{"formula": "monoclinic ordered Hg0.4Mg0.6Se0.6Te0.4", "sg": "No. 8", "xc": "DFT (r2SCAN)", "crystallographic density Dx [g/cm3]": 5.325, "⟨dNN⟩ [Å]": 2.638, "a-axis lattice constant [Å]": 14.67, "cell parameter along the b axis [Å]": 4.424, "unit-cell parameter c [Å]": 10.73, "∠(a, c) of the conventional cell [°]": 120.1}
{"formula": "tetragonal CrIr2Rh(100) surface", "sg": "No. 139", "case": "5.7 Å thin film", "xc": "DFT-LDA", "net spin moment [μB/atom]": 0.44}
{"formula": "Ti6RuFe", "case": "(100) film, about 11 Å thick ({110} on the underlying tetragonal axes)", "xc": "DFT (r2SCAN)", "vacuum work function [eV]": 4.20}
{"formula": "La2Pd4Ga3Al", "sg": "P-4m2", "case": "neutral Pd vacancy (site 3 of 3), 30-atom cell", "xc": "DFT (r2SCAN)", "mean radial displacement of the defect's first coordination shell (positive outward) [Å]": -0.149, "largest displacement magnitude among host-lattice atoms [Å]": 0.243}
{"formula": "orthorhombic UWC2(100) surface", "sg": "No. 62", "case": "11.2 Å thin film", "xc": "hybrid DFT (HSE06)", "remark": "doubtful: it includes the strain energy of another functional's geometry", "specific surface energy [J/m2]": 3.70}
{"formula": "tetragonal Mg4Ga2N", "sg": "No. 141", "xc": "PET-OMAD-S (machine-learned potential)", "remark": "without LO-TO splitting", "highest optical phonon frequency at Γ [1/cm]": 535}
{"formula": "hexagonal FrMnBr3(10-10) surface", "sg": "No. 194", "case": "6.6 Å thin film", "xc": "DFT (r2SCAN)", "remark": "not the ground state", "largest local magnetic moment (spin contribution) [Bohr magnetons]": 4.595}
{"formula": "α-V2O5", "sg": "Pmmn", "xc": "DD-RSH-CAM", "computed widest gap in the density of states around EF [eV]": 4.723, "computed energy separation between the highest filled and lowest empty states [eV]": 4.723, "measured": "band gap 2.24 eV (single crystal)"}
{"formula": "Y2Ni2Ga", "sg": "Immm", "case": "(010) surface, 13.2 Å film", "xc": "DFT (r2SCAN)", "DOS within ~0.2 eV of EF [states/eV per atom]": 0.770}
{"formula": "orthorhombic HfPdSb", "sg": "No. 62", "case": "bismuth dopant on an antimony site (Bi(Sb)), on 1 of 8 sublattice sites", "xc": "DFT (r2SCAN)", "DOS within ~0.4 eV of EF [states/eV per atom]": 0.372}
{"formula": "BeV2O6", "sg": "C2", "case": "N substituting for O (site 3 of 3), 4.17% N", "xc": "r²SCAN+D3(BJ)", "total spin moment ms of the cell [Bohr magnetons]": 1, "largest local magnetic moment (spin contribution) [Bohr magnetons]": 0.668}
{"formula": "Ga3AlN2Sb2", "sg": "P1", "case": "neutral Ga vacancy (site 1 of 6), 32-atom cell", "xc": "DFT (r2SCAN)", "DOS within ~0.4 eV of EF [states/eV per atom]": 0.183}
{"formula": "PtNi2Al3", "sg": "Pmmm", "case": "Ga substituting for Al (next to 6 Al, 6 Ni and 2 Pt), 1 in 12", "xc": "MACE-MPA-0 (machine-learned potential)", "substitution energy E_sub [eV]": 0.70}
{"formula": "trigonal Pb5CdS6(10-10) surface", "sg": "No. 164", "case": "3.6 Å thin film", "xc": "DFT (r2SCAN)", "CBM depth below vacuum [eV]": 3.47}
{"formula": "CaNiIn2", "case": "(001)-oriented film, roughly 8 angstroms thick", "xc": "DFT (PBEsol)", "DOS within ~0.2 eV of EF [states/eV per atom]": 0.691}
{"formula": "orthorhombic Bi3InSe6(110) surface", "sg": "No. 36", "case": "8.9 Å thin film", "xc": "DFT (PBEsol)", "VBM depth below vacuum [eV]": 5.51}
{"formula": "monoclinic Sr4RhAg2(110) surface", "sg": "No. 12", "case": "13.2 Å thin film", "xc": "HSE12", "remark": "doubtful: it includes the strain energy of another functional's geometry", "specific surface energy [J/m2]": 0.57}
{"formula": "rhombohedral Sc4Au2CuGa(11-20) surface", "sg": "No. 166", "case": "11.7 Å thin film", "xc": "hybrid DFT (HSE06)", "DOS within ~0.2 eV of EF [states/eV per atom]": 0.579}
{"formula": "Ca4Ag2AuBi", "sg": "R-3m", "xc": "DFT-LDA", "remark": "doubtful: it includes the strain energy of another functional's geometry", "formation energy referenced to the R-3m phases of Ca4Ag3Bi and Ca4Au3Bi [meV/atom]": -10.32}
{"formula": "M-yttrium tantalate", "case": "molybdenum dopant on a tantalum site (Mo(Ta)), 12.5% Mo doping", "xc": "DFT (PBEsol)", "total spin moment ms of the cell [Bohr magnetons]": 1, "largest local magnetic moment (spin contribution) [Bohr magnetons]": 0.508}
{"formula": "trigonal ordered Mg0.5Cd0.5S0.5Se0.5(11-20) surface", "sg": "No. 156", "case": "4.2 Å thin film", "xc": "DFT (PBEsol)", "specific surface energy [J/m2]": 0.38}
{"formula": "tetragonal ZrPt5Zn4(110) surface", "sg": "No. 123", "case": "4.1 Å thin film", "xc": "hybrid DFT (HSE06)", "remark": "doubtful", "DOS within ~0.2 eV of EF [states/eV per atom]": 0.331}
{"formula": "triclinic Pb3Sn2HgSe6", "sg": "No. 2", "case": "gold dopant on a lead site (Au(Pb)) (site 2 of 2), on 1 of 9 sublattice sites", "xc": "r²SCAN-L", "DOS within ~0.4 eV of EF [states/eV per atom]": 0.226}
{"formula": "rhombohedral Co3PtAl4", "sg": "No. 146", "xc": "DFT-LDA", "DOS within ~0.4 eV of EF [states/eV per atom]": 0.829, "largest local magnetic moment (spin contribution) [Bohr magnetons]": 0.000}
{"formula": "HfSn2S3Se3", "case": "lead dopant on a tin site (Pb(Sn)) (next to 4 S and 2 Se) in a sheet, 10% Pb doping", "xc": "hybrid DFT (HSE06)", "thickness d from the bottommost to the topmost atom [Å]": 3.155, "mean distance between the dopant and its 6 nearest neighbours [Å]": 2.715, "relative variation of the area per atom [%]": 0.458}
{"formula": "monoclinic NbW2S3Te3", "sg": "No. 8", "xc": "HSE06+D3(BJ)", "DOS within ~0.4 eV of EF [states/eV per atom]": 0.251}
{"formula": "tetragonal ordered Hf0.25Zr0.25Ti0.5N", "sg": "No. 99", "xc": "r²SCAN+rVV10", "DOS within ~0.2 eV of EF [states/eV per atom]": 0.385}
{"formula": "MgV2O2F8", "case": "neutral vanadium monovacancy (v(V)) in a sheet, supercell size: 26 atoms", "xc": "LDA+U", "remark": "doubtful", "CBM depth below vacuum [eV]": 9.21}
{"formula": "trigonal TaWSSe3", "sg": "No. 156", "case": "neutral tantalum monovacancy (V(Ta)) (next to 6 Se), 36-atom cell, chemical potentials of the pure elements", "xc": "rVV10", "ΔEf [eV]": 3.59}
{"formula": "CaLa2Zn", "sg": "P4mm", "xc": "DFT (PBEsol)", "lowest zone-center optical phonon frequency (negative if imaginary) [1/cm]": 62.40}
{"formula": "Sr4RhPt", "sg": "C2/c", "case": "(001) surface, 5.6 Å film", "xc": "DFT (r2SCAN)", "DOS within ~0.2 eV of EF [states/eV per atom]": 0.652}
{"formula": "tetragonal Pt2AuGa2", "sg": "No. 127", "xc": "r²SCAN+D3(BJ)-ATM", "ΔEf [eV/atom]": -0.50}